Calculations on Ba$_{2}$LaFeO$_{5}$ (P2$_{1}$/c) with r2SCAN+U yield a band gap pressure coefficient of -12.5 meV/GPa, a calculated dE_g/d ln V of 0.86 eV, a calculated change in the smallest direct energy gap per unit volumetric strain of 0.70 eV, a d ln μ/d ln V of the magnetic moment μ of 0.02 and a K of 69.1 GPa.